DFT results

homogeneous gas reaction in which RhCl3 and GeH4 swap ligands to yield RhHCl2 and GeH3Cl by ωB97X-D3(BJ) (remark: a ground state's spin is unsure) -> transition-state entropy at 298 K and 1 bar (relative to the separated reactants, singlet path, step 1 of 2) -149.9 J/(mol K), zero-point contribution to the transition-state enthalpy (relative to the separated reactants, singlet path, step 1 of 2) 8.2 kJ/mol
gas-phase protolysis Pt(MeCp)(CH3)Cl2 + HCl → Pt(MeCp)Cl3 + CH4 by ωB97X-D3(BJ) -> transition-state entropy at 298 K and 1 bar (relative to the separated reactants, singlet path, step 2 of 2) -131.8 J/(mol K), zero-point contribution to the transition-state enthalpy (relative to the separated reactants, singlet path, step 2 of 2) 6.8 kJ/mol
the gas-phase ligand exchange SnCl4 + BBr3 → SnBrCl3 + BBr2Cl by ωB97X-D3(BJ) -> transition-state entropy at 298 K and 1 bar (relative to the separated reactants, singlet path) -172.3 J/(mol K), zero-point contribution to the transition-state enthalpy (relative to the separated reactants, singlet path) 1.8 kJ/mol
gas-phase ligand exchange between B(CH$_{2}$CH$_{3}$)(CH$_{3}$)$_{2}$ and Zn(C$_{2}$H$_{5}$)$_{2}$ to form B(CH$_{2}$CH$_{3}$)$_{2}$(CH$_{3}$) and Zn(C$_{2}$H$_{5}$)(CH$_{3}$) by ωB97X-D3(BJ) -> transition-state entropy at 298 K and 1 bar (relative to the separated reactants, singlet path, step 1 of 2) -211.4 J/(mol K), zero-point contribution to the transition-state enthalpy (relative to the separated reactants, singlet path, step 1 of 2) 9.3 kJ/mol
gas-phase ligand exchange between ReF$_{6}$ and Al(CH$_{3}$)$_{2}$Cl to form ReClF$_{5}$ and Al(CH$_{3}$)$_{2}$F by ωB97X-D3(BJ) -> transition-state entropy at 298 K and 1 bar (relative to the separated reactants, doublet path, step 1 of 2) -185.7 J/(mol K), zero-point contribution to the transition-state enthalpy (relative to the separated reactants, doublet path, step 1 of 2) 8.2 kJ/mol
gas-phase ligand exchange between Pt(CH$_{2}$CHCH$_{2}$)$_{2}$ and GeH$_{4}$ to form PtH(CH$_{2}$CHCH$_{2}$) and GeH$_{3}$CH$_{2}$CHCH$_{2}$ by ωB97X-D3(BJ) -> transition-state entropy at 298 K and 1 bar (relative to the separated reactants, singlet path, step 1 of 2) -139.8 J/(mol K), zero-point contribution to the transition-state enthalpy (relative to the separated reactants, singlet path, step 1 of 2) 4.9 kJ/mol
gas-phase ligand exchange between MoBr$_{4}$ and BCl$_{3}$ to form MoBr$_{3}$Cl and BBrCl$_{2}$ by ωB97X-D3(BJ) -> transition-state entropy at 298 K and 1 bar (relative to the separated reactants, triplet path, step 2 of 2) -160.3 J/(mol K), zero-point contribution to the transition-state enthalpy (relative to the separated reactants, triplet path, step 2 of 2) 0.7 kJ/mol
gas-phase reaction CoCp2 + Si(OCH3)(OSiH3)3 → Co(CH3O)Cp + Si(OSiH3)3(cyclo[CHCHCHCHCH]), second reactant: a molecular model of a methoxy group; surface modeled: silica by ωB97X-D3(BJ) (remark: another of the model's groups binds in the highest saddle, which may lie too low; spin-contaminated) -> transition-state entropy at 298 K and 1 bar (relative to the separated reactants, doublet path, step 2 of 2) -251.6 J/(mol K), zero-point contribution to the transition-state enthalpy (relative to the separated reactants, doublet path, step 2 of 2) 8.3 kJ/mol